Simulation summary

| Compound | System | Functional | Remark | Energy change on moving the defect from bulk NiAl to the boundary (negative if energetically favourable) [eV] |
|---|---|---|---|---|
| vacancy-mediated diffusion of substitutional Mo paired with a vacancy on the Ni sublattice along the Σ3 (111)[1-10] symmetric tilt boundary of CsCl-type NiAl | - | RPBE | not checked against measurements | -0.50 |
| diffusion of the interstitial N along the coincidence interface of NiAl(110) with N-terminated wurtzite AlN(000-1) | matched at 8:11 surface cells, rotated by 12.4°, AlN strained by 3.7% and -2.7% | DFT-r2SCAN | this method missed its lab check; an idealized interface | -2.21 |
| diffusion of the Ni vacancy along the coincidence interface of NiAl(110) with O-terminated α-quartz SiO2(0001) | matched at 15:8 surface cells, rotated by 30°, SiO2 strained by 2.9% and 0.8% | DFT-PBEsol | the same calculation in r2SCAN missed its lab check; an idealized interface | -1.01 |